{"formula": "tungsten thermal ALD on W(110) with W((CH3)3CN)2(N(CH3)2)2 in the first half-cycle and HCOOH in the second", "case": "doses: 10 Pa for 2 s then 100 Pa for 10 s, with 5 s purges", "xc": "a mean-field microkinetic model on rev-vdW-DF2 (worse than guessing on published processes)", "remark": "this model missed its lab check; the model has no sink for the precursor's carbon, so any that stays limits growth; saturation is unsure, as dense layers rebuild the surface; no growth of W, with solid WC favoured; that may be false, as this functional puts deposition too far uphill", "net growth per cycle (GPC) of W at 200 °C [atoms/nm²]": 0.0066}